First-principles data

compound & symmetry & functional & remark & energy of mixing ΔE_mix (reference states: Lu₃TaO₇ and Sc₃TaO₇, both in space group C2221) [meV atom⁻¹] \\
\hline
TaSc₂LuO₇ & #20 & PBE0 & doubtful: it includes the strain energy of another functional's geometry & -29.79 \\